Simulation summary

Within LC-ωPBE, a near-interface N dangling bond back-bonded to two Si for Si3N4 on polar GaN faces (5.5 Å into the amorphous Si3N4 from interface 1, the Ga face, (0001), of GaN against Si3N4, total charge 0, reaction: N• + H2 → N-H + H) (remark: one path at one site in one model; an end point may not be fully relaxed; more than one step, with one saddle converged; not checked against measurements) is found to have an energy of the transition state relative to the neutral dangling bond alone and H2 in the gas of 1.20 eV. Within r2SCAN+rVV10, a threefold-coordinated N with a dangling bond (bonded to three Ga) near SiO2/Al0.25Ga0.75N interfaces on polar Al0.25Ga0.75N faces (0.9 Å into the Al0.25Ga0.75N from interface 2, the N face, (000-1), of Al0.25Ga0.75N against SiO2, total charge 0, reaction: N• + H2 → N-H + H) (remark: one path at one site in one model; a route with other bond changes is lower; a higher saddle may be missing; not checked against measurements) is found to have an energy of the transition state relative to the neutral dangling bond alone and H2 in the gas of 0.99 eV. a Ge dangling-bond defect (three Si nearest neighbors) near the interface of SiO2 with (001)-oriented relaxed Si0.75Ge0.25 (0.5 Å into the Si0.75Ge0.25 from interface 2, total charge 0, reaction: Ge• + H2 → Ge-H + H) was studied in RPBE (remark: one path at one site in one model; a doubtful saddle; no saddle lies above both ends; the same calculation in HSE06 missed its lab check), where its energy of the transition state relative to the neutral dangling bond alone and H2 in the gas equals 1.74 eV. a Ga dangling bond back-bonded to three N atoms near the SiO2/GaN(1-100) interface (0.7 Å into the GaN from interface 1, total charge 0, reaction: Ga• + H2 → Ga-H + H) was studied in LC-ωPBE (remark: one path at one site in one model; a doubtful saddle; no saddle lies above both ends; not checked against measurements), where its energy of the transition state relative to the neutral dangling bond alone and H2 in the gas equals 1.27 eV. Within r2SCAN meta-GGA, an As DB (backed by 2 Ga) near the Al2O3/GaAs(001) interface (As-terminated GaAs) (0.7 Å into the GaAs from interface 1, the upper As-terminated (001) face of GaAs against Al2O3, total charge 0, reaction: As• + H2 → As-H + H) (remark: one path at one site in one model; a route with other bond changes is lower; the released atom ends up bonded, not free; not checked against measurements) is found to have an energy of the transition state relative to the neutral dangling bond alone and H2 in the gas of 0.64 eV. a near-interface Ge dangling bond with three Ge back-bonds at GeO2/Ge(001) (1.5 Å into the Ge from interface 2, total charge 0, reaction: Ge• + H2 → Ge-H + H) was studied in HSE06 hybrid DFT (remark: one path at one site in one model; the released atom ends up bonded, not free; more than one step, with one saddle converged; not checked against measurements), where its energy of the transition state relative to the neutral dangling bond alone and H2 in the gas equals 1.72 eV. a Si DB (Si2O≡Si•) near the Si(001)/nitrided SiO2/HfO2 interface (0.4 Å into the Si from interface 4, the lower (001) face of Si against SiO2, total charge 0, reaction: Si• + H2 → Si-H + H) was studied in HISS (remark: one path at one site in one model; the released atom ends up bonded, not free; more than one step, with one saddle converged; the same calculation in HSE06 missed its lab check), where its energy of the transition state relative to the neutral dangling bond alone and H2 in the gas equals 0.97 eV. a near-interface Si dangling bond with three Si back-bonds at SiO2/Si(001) (0.7 Å into the Si from interface 2, total charge 0, reaction: Si• + H2 → Si-H + H) was studied in r2SCAN meta-GGA (remark: one path at one site in one model; the released atom ends up bonded, not free; an end point may not be fully relaxed; more than one step, with one saddle converged; the same calculation in HSE06 missed its lab check), where its energy of the transition state relative to the neutral dangling bond alone and H2 in the gas equals 1.18 eV. Within r2SCAN+rVV10, a C dangling bond (backed by three Si) near the interface of SiO2 on the polar faces of 4H-SiC (model 4) (0.8 Å into the 4H-SiC from interface 2, the C face, (000-1), of 4H-SiC against SiO2, total charge 0, reaction: C• + H2 → C-H + H) (remark: one path at one site in one model; the same calculation in HSE06 missed its lab check) is found to have an energy of the transition state relative to the neutral dangling bond alone and H2 in the gas of 0.89 eV and a reaction energy from separated reactants to separated products of 0.29 eV. A Si dangling bond (backed by two Si and one Ge, a centre of the Pb family) near the interface of SiO2/Si0.5Ge0.5(001) interface with the Si0.5Ge0.5 strained to Si (0.9 Å into the Si0.5Ge0.5 from interface 1, total charge 0, reaction: Si• + H2 → Si-H + H) was studied in HSE06 hybrid DFT (remark: one path at one site in one model; the released atom ends up bonded, not free; this method missed its lab check), where its energy of the transition state relative to the neutral dangling bond alone and H2 in the gas equals 1.25 eV and its reaction energy from separated reactants to separated products equals 1.11 eV. a Ga dangling bond (backed by two As and one O) near the interface of Al2O3 on cation-terminated In0.5Ga0.5As(001) (0.5 Å into the In0.5Ga0.5As from interface 2, the lower cation-terminated (001) face of In0.5Ga0.5As against Al2O3, total charge 0, reaction: Ga• + H2 → Ga-H + H) was studied in HSE06 hybrid DFT (remark: one path at one site in one model; the released atom ends up bonded, not free; not checked against measurements), where its energy of the transition state relative to the neutral dangling bond alone and H2 in the gas equals 1.13 eV, its energy of the final state relative to the neutral dangling bond alone and H2 in the gas equals 1.05 eV and its reaction energy from separated reactants to separated products equals 1.54 eV.